Calculated properties

| Compound | Symmetry | Theory | a-axis plasma energy [eV] | Plasma frequency along the b axis [eV] | c-axis plasma frequency [eV] |
|---|---|---|---|---|---|
| RuSi (ruthenium monosilicide) | Immm, orthorhombic | DFT-r2SCAN | 5.3 | 4.4 | 2.3 |